Calculated properties

- P at the Σ7(321)[-111] symmetric tilt GB in fcc Ir, on Ir sites, solute coverage 1.21 atoms/nm²: PBEsol + Landauer transport (remark: the same calculation in r2SCAN missed its lab check on pure metals' clean boundaries; may not be converged) solute contribution to the specific grain boundary resistance 0.015 fΩ m², AR 0.738 fΩ m², average electron reflection coefficient 59.9 %, Landauer conductance per unit cross-sectional area 0.8109 ×10¹⁵ S/m²